compound, symmetry, system, functional, remark, result
amorphous In-Ga-Zn-O (In:Ga:Zn = 1:1:4), -, metal with a share of the trapped electrons at an O vacancy (charge 0), DFT-r2SCAN, "such values missed their lab check, which had only other elements; a learned potential made the glass; some sites may ionize in a larger cell", site-averaged magnitude of C_Q for ¹¹⁵In (8 sites with In in that position) 216 MHz; lower end of the range of ¹¹⁵In C_Q magnitudes at 8 indium sites 104 MHz; largest absolute ¹¹⁵In quadrupole coupling constant C_Q among 8 sites where the atom is In 367 MHz; spread (1 s.d.) in the absolute value of the nuclear quadrupole coupling constant C_Q of ¹¹⁵In among 8 sites where the atom is indium 88 MHz
reaction [Sc(C₃H₂O₄)(H₂O)₄]⁺ + H₂O = [Sc(C₃H₂O₄)(OH)(H₂O)₄] + H⁺ in water, -, "ligand, in any protonation state: malonate", PBE0-D3(BJ)/SMD//B3LYP-D4 with no outer waters and a literature proton hydration energy, the same calculation in ωB97M-V/SMD missed its lab check; the method's mean absolute error on like measurements is 4.1 log units, −log K_a at 25 °C 7.8
amorphous In-Zn oxide (In:Zn = 1:2), -, "O atom (neighbours In at 2.05 Å (which has 5 O), Zn at 2.07 Å (5 O), In at 2.07 Å (6 O), Zn at 2.31 Å (4 O); 2.65 Å from the defect) at interstitial H (charge -1; as H on metal; nearest metals Zn at 1.7 Å, Zn at 1.8 Å, In at 2.9 Å, Zn at 3.0 Å and Zn at 3.2 Å)", r2SCAN ΔSCF, "not checked against measurements; a learned potential made the glass; usually not the lowest form at this charge; without the cell's charged background, about 0.2 eV higher per unit of positive charge", O 1s core-level binding energy shift relative to the O average in the defect-free film -0.13 eV
Si dangling bond back-bonded to three O atoms near the interface of SiO₂ on Si₀.₇₅Ge₀.₂₅(110) strained to Si, -, "4.3 Å into the amorphous SiO2 from interface 2, total charge 0, reaction: Si• + HCl → Si-Cl + H", RPBE, one path at one site in one model; an end point may not be fully relaxed; not checked against measurements, "formation energy of the initial state from the neutral dangling bond and gas-phase HCl 1.48 eV; relative energy of the final state (zero: separated neutral dangling bond and HCl gas molecule) 0.73 eV; ΔE(∞), reactants and products each at infinite separation 0.53 eV"
amorphous gallium-zinc oxide (2:1 Ga:Zn), -, "O atom (bonded to 3 Ga; 3.34 Å from the defect) at an O vacancy holding one H (charge -1; as H on metal; the missing O was bonded to 2 Ga and 2 Zn; nearest metals Ga at 1.6 Å, Ga at 2.1 Å, Zn at 2.4 Å, Zn at 3.3 Å and Zn at 3.4 Å)", DFT-r2SCAN, "not checked against measurements; a learned potential made the glass; metals trap two of the electrons; includes a lasting rearrangement of the glass; without the cell's charged background, about 0.2 eV higher per unit of positive charge; with the core hole its sign may differ", initial-state ΔBE(O 1s) vs. the O mean in the defect-free film -0.22 eV; initial-state O 1s core-level shift (CLS) from the same atom's binding energy in the pristine structure 0.01 eV
"Si–C scission in SiF₃–CH=CH₂ by aqueous HF₂⁻ (low-k film cluster model, as made or after plasma exposure)", -, "3 additional explicit water molecules, 1 M etchant, associative mechanism", ωB97M-V/SMD//B3LYP-D4, this method missed its lab check; the change with temperature is unreliable, "overall free-energy barrier ΔG‡ (80 °C, largest climb from the reactants or any earlier minimum) 86.8 kJ mol⁻¹; log10 of the Eyring rate constant per bond (s⁻¹) at 80 °C and 1 M etchant 0.0"
the reaction NH3* → NH2* + H* on Ru(10-15) precovered with 1.2 dmpd per nm², -, "1.69 nm² cell, dmpd: 2,4-dimethylpentadienyl", rev-vdW-DF2, this method missed its lab check on clean surfaces' barriers, activation energy from the adsorbed reactant 0.89 eV; reverse activation barrier from the separately adsorbed products 1.41 eV
Al₇BN₈, #8, "tungsten interstitial defect (Wᵢ), ordered phase of the alloy", DFT-r2SCAN, the spin is unsure; a lower state may be missing, number of unpaired electrons (q = -1) 1; number of unpaired electrons (q = -2) 2